Calculated properties

SrCu<sub>4</sub>As<sub>2</sub> in R-3m by DFT-r2SCAN -> density 6.93 g/cm³, energy above competing phases 28 meV/atom, cohesive energy 3.71 eV/atom, states at Fermi level 0.21 per eV per atom
Li<sub>2</sub>WS<sub>4</sub> in P-42m by vdW-DF-cx -> density 2.87 g/cm³, energy above competing phases 166 meV/atom
Ga<sub>2</sub>TeSe<sub>2</sub> in I4<sub>1</sub>md by DFT-r2SCAN -> density 4.84 g/cm³, energy above competing phases -18 meV/atom, cohesive energy 3.22 eV/atom
Na<sub>2</sub>Ge(OH)<sub>6</sub> in P-3 by r²SCAN+rVV10 -> density 2.84 g/cm³, energy above competing phases -15 meV/atom, cohesive energy 3.96 eV/atom
Er2CTe in P63/mmc by r²SCAN+rVV10 -> density 9.26 g/cm³, energy above competing phases -70 meV/atom, states at Fermi level 0.11 per eV per atom
CrB-type ScGa by DFT-r2SCAN -> density 4.78 g/cm³, energy above competing phases -35 meV/atom, cohesive energy 4.12 eV/atom, states at Fermi level 0.65 per eV per atom
natisite-type Li<sub>2</sub>TiGeO<sub>5</sub> by DFT-r2SCAN -> density 3.68 g/cm³, energy above competing phases 1 meV/atom, cohesive energy 5.41 eV/atom
orthorhombic LaS<sub>2</sub> by DFT-r2SCAN -> density 4.82 g/cm³, energy above competing phases -10 meV/atom, cohesive energy 5.43 eV/atom [experiment: LaS2 (cubic): density = 4.9 g/cm³ (theoretical density); LaS2 (phase not stated): cohesive energy = 377.81 kcal/mol]
Cd<sub>3</sub>Te<sub>2</sub>S in Cc by DFT-r2SCAN -> density 5.47 g/cm³, energy above competing phases 20 meV/atom, cohesive energy 2.41 eV/atom
MgCdZn<sub>2</sub>Se<sub>4</sub> in I-4 by r²SCAN+rVV10 -> density 4.90 g/cm³, energy above competing phases 15 meV/atom, cohesive energy 3.11 eV/atom
HfZr<sub>2</sub>C<sub>2</sub> in Fddd by DFT-r2SCAN -> density 8.27 g/cm³, energy above competing phases 3 meV/atom, cohesive energy 7.49 eV/atom, states at Fermi level 0.29 per eV per atom
LaScS<sub>3</sub> in Pnma by DFT-r2SCAN -> density 4.07 g/cm³, energy above competing phases -25 meV/atom, cohesive energy 5.76 eV/atom
AcFe<sub>4</sub>Al<sub>8</sub> in I4/mmm by DFT-r2SCAN -> density 5.42 g/cm³, energy above competing phases 29 meV/atom, cohesive energy 4.20 eV/atom, states at Fermi level 0.44 per eV per atom
Tl2BeCl4 in Pnma by r²SCAN+rVV10 -> density 5.20 g/cm³, energy above competing phases -13 meV/atom, cohesive energy 3.44 eV/atom
CePdHg in P-62m by DFT-r2SCAN -> density 10.69 g/cm³, energy above competing phases -22 meV/atom, cohesive energy 3.56 eV/atom, states at Fermi level 0.88 per eV per atom
Y<sub>4</sub>ZnSi<sub>3</sub> in Pmm2 by DFT-r2SCAN -> density 4.70 g/cm³, energy above competing phases 5 meV/atom, cohesive energy 4.78 eV/atom, states at Fermi level 0.48 per eV per atom
LaPdSn<sub>3</sub> in Cmmm by DFT-r2SCAN -> density 7.69 g/cm³, energy above competing phases 0 meV/atom, cohesive energy 4.26 eV/atom, states at Fermi level 0.28 per eV per atom
Ba<sub>4</sub>In<sub>2</sub>N in I4<sub>1</sub>/amd by DFT-r2SCAN -> density 5.42 g/cm³, energy above competing phases 16 meV/atom, cohesive energy 3.11 eV/atom, states at Fermi level 0.55 per eV per atom
Mg<sub>2</sub>Ni<sub>3</sub>Zn in P6<sub>3</sub>/mmc by DFT-r2SCAN -> density 5.99 g/cm³, energy above competing phases 1 meV/atom, cohesive energy 3.35 eV/atom, states at Fermi level 0.69 per eV per atom
ThRe2Al2B in P4/mmm by DFT-r2SCAN -> density 10.98 g/cm³, energy above competing phases -19 meV/atom, cohesive energy 6.18 eV/atom, states at Fermi level 0.46 per eV per atom
YCoGa2 in Cmmm by r²SCAN+rVV10 -> density 6.72 g/cm³, energy above competing phases 39 meV/atom, cohesive energy 4.40 eV/atom, states at Fermi level 0.48 per eV per atom
ThTaN<sub>3</sub> in Pnma by DFT-r2SCAN -> density 11.54 g/cm³, energy above competing phases -174 meV/atom, cohesive energy 7.36 eV/atom
Pr<sub>2</sub>ZnSb<sub>4</sub> in P-4m2 by DFT-r2SCAN -> density 7.02 g/cm³, energy above competing phases -3 meV/atom, states at Fermi level 0.37 per eV per atom
FeB-type TiB by DFT-r2SCAN -> density 4.60 g/cm³, energy above competing phases -19 meV/atom, cohesive energy 6.31 eV/atom, states at Fermi level 0.45 per eV per atom [experiment: density = 4.57 g/cm³, cohesive energy = 279 kcal/mol, or 6.05 eV per atom (298 K)]
La<sub>2</sub>Te in R-3m by DFT-r2SCAN -> density 5.79 g/cm³, energy above competing phases 156 meV/atom, cohesive energy 4.44 eV/atom, states at Fermi level 0.56 per eV per atom
Y2Ir2Zn in Immm by DFT-r2SCAN -> density 10.46 g/cm³, energy above competing phases -33 meV/atom, cohesive energy 5.63 eV/atom, states at Fermi level 0.47 per eV per atom
BaAu2SnS4 in I222 by r²SCAN+rVV10 -> density 6.23 g/cm³, energy above competing phases 24 meV/atom, cohesive energy 4.07 eV/atom [experiment: BaAu2SnS4 (orthorhombic, C2221): density = 6.34 g/cm³ (calculated from lattice parameters)]
rock-salt RbI by r²SCAN+rVV10 -> density 3.62 g/cm³, energy above competing phases -283 meV/atom, cohesive energy 2.85 eV/atom [experiment: density = 3.55 g/cm³ (NaCl type), cohesive energy = 124.6 kcal/mol]
AgTe3 in Im-3m by DFT-r2SCAN -> density 7.13 g/cm³, energy above competing phases 28 meV/atom, cohesive energy 2.43 eV/atom, states at Fermi level 0.63 per eV per atom
Y<sub>2</sub>Co<sub>3</sub>Al<sub>9</sub> in Cmcm by DFT-r2SCAN -> density 4.57 g/cm³, energy above competing phases -5 meV/atom, cohesive energy 4.44 eV/atom, states at Fermi level 0.41 per eV per atom
ScHfRu<sub>2</sub> in Fm-3m by DFT-r2SCAN -> density 10.71 g/cm³, energy above competing phases -9 meV/atom, states at Fermi level 0.42 per eV per atom
MgZn<sub>4</sub>S<sub>5</sub> in P3m1 by r²SCAN+rVV10 -> density 3.71 g/cm³, energy above competing phases 24 meV/atom, cohesive energy 3.49 eV/atom